First-principles data

compound; space group; case; theory; remark; result; experimental value
Fe₂CoPd; No. 123; -; PET-OMat-S (machine-learned potential); without LO-TO splitting; ω_max(Γ) 262 cm⁻¹; -
WMo; Cmmm; -; PW91; -; "electronic DOS in a window of about ±0.2 eV centered on the Fermi energy 0.550 states/eV per atom; average electron speed at the Fermi level 7.521 10⁵ m/s"; -
Cs2TiF6; P-3m1; -1.5% biaxial strain in the (0001) plane; PBE0; -; calculated Eg (direct) 7.951 eV; -
ordered Si₂.₅Ge₀.₅P₄; No. 9; -; LAK; -; directionally averaged hole effective mass (harmonic mean) 1.817 m₀; -
Co₂CS; No. 31; -1.5% biaxial strain in the (010) plane; PBE; -; "unit cell dimension a 2.721 angstrom; unit-cell edge length b 6.265 angstrom; theoretical density 6.140 g cm⁻³; avg. NN distance rNN 1.960 angstrom; shortest C–neighbor distance in the first coordination shell 1.822 angstrom; maximum first-shell bond length around carbon 1.957 angstrom"; -
cubic perovskite NaTaO₃; -; +4.5% shear strain between [110] and [001]; WC; doubtful; directionally averaged hole effective mass (harmonic mean) 1.618 m₀; -
Ruddlesden–Popper Sr3Ti2O7; I4/mmm; -1% biaxial strain in the (001) plane; PBE; -; strain component in the direction normal to (001) 0.714 %; -
Tl-2201 (Tl₂Ba₂CuO₆); No. 139; +1.5% biaxial strain in the (100) plane; PBE; -; magnetization M 0.0 Bohr magnetons per atom; -
TiMoTe₄; -; two-dimensional crystal, on the lattice of WMoTe4; PBEsol; -; "avg. NN distance rNN 2.716 angstrom; thickness between the outermost atoms 3.775 angstrom; average Ti-site bond length (6 nearest neighbors) 2.746 angstrom"; -
CuS; No. 131; -; PBE; -; formation energy per atom -0.1 eV atom⁻¹; CuS (P63/mmc): formation enthalpy = -53.1 kJ/mol (298 K)
WTiO₄; No. 65; -; PBE; -; lowest q = 0 optical phonon frequency ν_opt (minus sign if imaginary) 148.1 cm⁻¹; -
CsMnPO₄; No. 62; -; PBE+U; -; highest spin magnetic moment among all atomic sites 4.590 μ_B; -
InGa₃Al₂P₆; No. 156; -; PBEsol; -; "S-wave velocity of the polycrystalline material 3.481 km s⁻¹; Debye temperature from elastic constants 417.5 K"; -
GeTi₃O₈; No. 160; +2.4% biaxial strain in the (0001) plane; GFN1-xTB (tight binding); doubtful; directionally averaged hole effective mass (harmonic mean) 2.462 m₀; -
SnS2; I-42d; -4.5% biaxial strain in the (100) plane, other dimensions held; LDA; -; "E(ε) − E(0) 25.62 meV per atom; direction-averaged in-plane stress σip (positive for tension) -3.844 GPa"; -
BaBrI; -; two-dimensional crystal; HSEsol; -; calculated VBM–CBM gap 5.5 eV; -
InAlPSb; No. 25; on the lattice of InGaPSb; PBEsol; -; "VRH shear modulus G 29.39 GPa; Young's modulus E in the Hill approximation 75.96 GPa; ν_VRH 0.292; longitudinal wave speed cL in a polycrystal 4.690 km s⁻¹; S-wave velocity of the polycrystalline material 2.540 km s⁻¹"; -
Cd₂Zn₃Se₄Te; No. 44; -1.5% biaxial strain in the (001) plane; PBE; -; volume 27 Å³ per atom; -
InAlAsSb; No. 160; -3.6% biaxial strain in the (0001) plane, other dimensions held; PBE0; -; calculated Eg (direct) 1.388 eV; -
PbSiCSn; No. 156; -; PW91; -; volume 23 Å³ per atom; -
Al₂NP; No. 160; -; PBE; -; "unit cell dimension a 3.481 angstrom; unit-cell parameter c 17.47 angstrom; theoretical density 2.688 g cm⁻³; avg. NN distance rNN 2.040 angstrom; shortest N–neighbor distance in the first coordination shell 1.911 angstrom; maximum first-shell bond length around nitrogen 2.077 angstrom"; -
AlIn2GaAs4; P-42m; +1.6% uniaxial strain along [001]; HSE06@PBE; -; calculated VBM–CBM gap 0.9 eV; -
ordered W₀.₅Mo₀.₅S₂; No. 160; +2% biaxial strain in the (0001) plane; PET-OMat-S+D3(BJ) (machine-learned potential); -; volume 18 Å³ per atom; -
MnFeTe2; -; sheet, +2% uniaxial strain in its plane, at right angles to a shortest lattice vector; PBEsol; -; vacuum work function 4.4 eV; -